Q: What does G0W0@ωB97X-D3(BJ)//ωB97X-D3(BJ) give for gaseous SiMe3(CH2Ph) (name: (benzyl)trimethylsilane)?
A: The negative of the energy of occupied level 1 relative to vacuum, counted from the highest, degenerate levels grouped is 8.5 eV, the negative of the energy of occupied level 2 relative to vacuum, counted from the highest, degenerate levels grouped is 9.1 eV, the negative of the energy of occupied level 3 relative to vacuum, counted from the highest, degenerate levels grouped is 10.8 eV, the negative of the energy of occupied level 4 relative to vacuum, counted from the highest, degenerate levels grouped is 12.0 eV, the negative of the energy of occupied level 5 relative to vacuum, counted from the highest, degenerate levels grouped is 12.6 eV and the negative of the energy of occupied level 6 relative to vacuum, counted from the highest, degenerate levels grouped is 13.4 eV.

Task: estimate the G0W0@ωB97X-D3(BJ)//ωB97X-D3(BJ) result for gaseous Ga(allyl) (name: (allyl)gallium).
Answer: negative of the energy of occupied level 1 relative to vacuum, counted from the highest, degenerate levels grouped 7.9 eV

Q: What does G0W0@ωB97X-D3(BJ)//ωB97X-D3(BJ) give for gaseous VO(OiPr)3 (name: triisopropoxooxovanadium) (remark: not checked against measurements)?
A: The negative of the energy of occupied level 1 relative to vacuum, counted from the highest, degenerate levels grouped is 9.8 eV, the negative of the energy of occupied level 2 relative to vacuum, counted from the highest, degenerate levels grouped is 10.3 eV, the negative of the energy of occupied level 3 relative to vacuum, counted from the highest, degenerate levels grouped is 10.8 eV, the negative of the energy of occupied level 4 relative to vacuum, counted from the highest, degenerate levels grouped is 11.2 eV, the negative of the energy of occupied level 5 relative to vacuum, counted from the highest, degenerate levels grouped is 12.4 eV and the negative of the energy of occupied level 6 relative to vacuum, counted from the highest, degenerate levels grouped is 12.8 eV.

Q: What does G0W0@ωB97X-D3(BJ)//ωB97X-D3(BJ) give for gaseous VH(vinyl)3 (name: hydridotrivinylvanadium) (remark: not checked against measurements)?
A: The negative of the energy of occupied level 1 relative to vacuum, counted from the highest, degenerate levels grouped is 7.5 eV, the negative of the energy of occupied level 2 relative to vacuum, counted from the highest, degenerate levels grouped is 9.4 eV, the negative of the energy of occupied level 3 relative to vacuum, counted from the highest, degenerate levels grouped is 9.5 eV, the negative of the energy of occupied level 4 relative to vacuum, counted from the highest, degenerate levels grouped is 9.6 eV, the negative of the energy of occupied level 5 relative to vacuum, counted from the highest, degenerate levels grouped is 9.8 eV and the negative of the energy of occupied level 6 relative to vacuum, counted from the highest, degenerate levels grouped is 10.1 eV.

Task: estimate the G0W0@ωB97X-D3(BJ)//ωB97X-D3(BJ) result for gaseous WCp(CO)2(NO) (name: dicarbonyl(cyclopentadienyl)(nitrosyl)tungsten) (remark: not checked against measurements).
Answer: negative of the energy of occupied level 1 relative to vacuum, counted from the highest, degenerate levels grouped 7.7 eV, negative of the energy of occupied level 2 relative to vacuum, counted from the highest, degenerate levels grouped 8.1 eV, negative of the energy of occupied level 3 relative to vacuum, counted from the highest, degenerate levels grouped 8.3 eV, negative of the energy of occupied level 4 relative to vacuum, counted from the highest, degenerate levels grouped 10.2 eV, negative of the energy of occupied level 5 relative to vacuum, counted from the highest, degenerate levels grouped 13.8 eV and negative of the energy of occupied level 6 relative to vacuum, counted from the highest, degenerate levels grouped 14.0 eV

Task: estimate the G0W0@ωB97X-D3(BJ)//ωB97X-D3(BJ) result for gaseous Ni(MeCp)(OH) (name: hydroxo(methylcyclopentadienyl)nickel) (remark: not checked against measurements).
Answer: negative of the energy of occupied level 1 relative to vacuum, counted from the highest, degenerate levels grouped 8.2 eV, negative of the energy of occupied level 2 relative to vacuum, counted from the highest, degenerate levels grouped 9.1 eV, negative of the energy of occupied level 3 relative to vacuum, counted from the highest, degenerate levels grouped 9.4 eV, negative of the energy of occupied level 4 relative to vacuum, counted from the highest, degenerate levels grouped 9.7 eV, negative of the energy of occupied level 5 relative to vacuum, counted from the highest, degenerate levels grouped 9.9 eV and negative of the energy of occupied level 6 relative to vacuum, counted from the highest, degenerate levels grouped 10.0 eV

Task: estimate the G0W0@ωB97X-D3(BJ)//ωB97X-D3(BJ) result for gaseous PMe2(OtBu) (name: (tert-butoxy)dimethylphosphine).
Answer: negative of the energy of occupied level 1 relative to vacuum, counted from the highest, degenerate levels grouped 8.5 eV, negative of the energy of occupied level 2 relative to vacuum, counted from the highest, degenerate levels grouped 10.0 eV, negative of the energy of occupied level 3 relative to vacuum, counted from the highest, degenerate levels grouped 11.5 eV, negative of the energy of occupied level 4 relative to vacuum, counted from the highest, degenerate levels grouped 11.9 eV, negative of the energy of occupied level 5 relative to vacuum, counted from the highest, degenerate levels grouped 12.7 eV and negative of the energy of occupied level 6 relative to vacuum, counted from the highest, degenerate levels grouped 13.1 eV

Q: What does G0W0@ωB97X-D3(BJ)//ωB97X-D3(BJ) give for gaseous TiF4 (name: titanium tetrafluoride) (remark: not checked against measurements)?
A: The negative of the energy of occupied level 1 relative to vacuum, counted from the highest, degenerate levels grouped is 15.6 eV, the negative of the energy of occupied level 2 relative to vacuum, counted from the highest, degenerate levels grouped is 16.1 eV, the negative of the energy of occupied level 3 relative to vacuum, counted from the highest, degenerate levels grouped is 16.8 eV, the negative of the energy of occupied level 4 relative to vacuum, counted from the highest, degenerate levels grouped is 17.1 eV and the negative of the energy of occupied level 5 relative to vacuum, counted from the highest, degenerate levels grouped is 36.9 eV.